At the PET-OMAD-S (machine-learned potential) level, Pb4HgS5 in I4, tetragonal shows a formation energy of -0.44 eV/atom. At the Stillinger-Weber (force field) level, ordered Cd0.4Hg0.6S0.4Se0.6 in Cm, monoclinic (-3.6% equibiaxial strain in (100)) shows a volume of 25.6 Å³/atom.